Computed values

gaseous Cr(C2Me2)(CO)4⁺, doublet, cation of: (2-butyne)tetracarbonylchromium; PBE0-D3(BJ)//ωB97X-D3(BJ); Eel(quartet) − Eel(doublet): 0.45 eV
gaseous Mn(CF3)(CO)4⁺, doublet, cation of: tetracarbonyl(trifluoromethyl)manganese; B2GP-PLYP-D3(BJ)//ωB97X-D3(BJ) (remark: a ground state's spin is unsure); Eel(quartet) − Eel(doublet): 0.14 eV; ΔEel(sextet − doublet): 0.06 eV